Computed values

SCAN+rVV10 predicts that the (001) surface of AuAsTe in C2/m (13.1 Å film) (remark: doubtful: it includes the strain energy of another functional's geometry) has a γ_surf of 0.36 J/m2.
PET-OMat-S (machine-learned potential) gives the (100) surface plane of AsCuHfSi in No. 129 (7.2 Å thin film) a γ_surf of 1.52 J/m2.
r2SCAN+D3(BJ) predicts that the neutral point defect V(Se) (site 1 of 7) in Pt4S3Se7Ti in No. 156 (45-atom simulation cell, with respect to the elemental phases) has a defect formation energy of 1.94 eV.
r²SCAN gives the point defect Te(P) in GaIn3PSb3 in No. 160 (substituted fraction x = 1/4) a near-Fermi-level density of states (DOS, window half-width ≈ 0.4 eV) of 0.132 states/eV per atom.
MS-PBEl gives the neutral point defect V(Au) (next to 3 Au, 4 Rh and 7 Zn) in intermetallic Rh2Au3Zn4 in No. 164 (supercell of 36 atoms) a near-Fermi-level density of states (DOS, window half-width ≈ 0.4 eV) of 0.276 states/eV per atom.
r2SCAN+rVV10 predicts that the point defect Sc(Ta) in intermetallic TaRhCo4 in No. 216 (substituted fraction x = 1/4) has a near-Fermi-level density of states (DOS, window half-width ≈ 0.4 eV) of 1.000 states/eV per atom, a spin polarization near EF of -57.63 %, a net spin magnetic moment per cell of 28.53 μ_B and a largest single-site spin moment (m_max) of 1.875 μ_B.
AM05 predicts that Cs3KAu4 in Im-3m has a ΔEf of -0.19 eV per atom.
MACE-MPA-0 (machine-learned potential) gives the lithium ruthenium oxide LiRuO3 in No. 161 a C44 of 80.40 GPa, a Voigt-Reuss-Hill Poisson ratio ν_VRH of 0.298, a longitudinal wave speed cL in a polycrystal of 6.713 km/s, a shear sound speed (polycrystalline) of 3.601 km/s and a Debye temperature from elastic wave velocities of 555.8 K.
r²SCAN predicts that the (100) surface of Ca2Pd3 in P4/mbm (14.0 Å film) has an average nearest-neighbor distance of 2.772 angstrom, a film thickness (nucleus to nucleus) of 13.45 angstrom and a shortest interatomic distance of 2.620 angstrom.
GGA-PBEsol gives the (11-20) surface plane of nickel tin antimonide NiSnSb2 in No. 156 (8.2 Å thin film) a γ_surf of 0.03 J/m2.
optB86b-vdW gives the (110) surface of RuIrO4 in I41md (8.9 Å film) an electron work function of 6.00 eV.
r²SCAN gives the neutral point defect Pd(Ti) (site 3 of 3) in intermetallic Ti5Pd3 in No. 123 (supercell of 32 atoms) an average outward movement of the atoms coordinating the defect site of 0.010 angstrom and a max. displacement of host atoms of 0.175 angstrom.